Computed values

| formula | case | functional | remark | a_iso(¹¹⁵In) [MHz] | ¹¹⁵In hyperfine interaction along the principal axis of weakest coupling [MHz] | ¹¹⁵In HFCC (intermediate-magnitude principal component) [MHz] | ¹¹⁵In A-tensor principal value (largest by absolute value) [MHz] |
|---|---|---|---|---|---|---|---|
| a-InGaZnO₄ obtained at a quenching rate of 270 K ps⁻¹ | In atom (neighbours O at 2.06, 2.11, 2.20, 2.20, 2.44 and 2.45 Å; nearest metal Zn at 2.98 Å; 2.29 Å from the defect) at an O vacancy (charge +1; the missing O was bonded to 1 In, 1 Ga and 2 Zn; nearest metals Ga at 1.8 Å, Zn at 2.1 Å, In at 2.3 Å, Zn at 2.7 Å and Ga at 3.5 Å) | LAK on r²SCAN geometries | not checked against measurements; a learned potential made the glass; it may ionize in a larger cell; the isotropic part lacks core polarization; this form is never the stable one in HSE06 | 98.0 | 91.0 | 92.0 | 111 |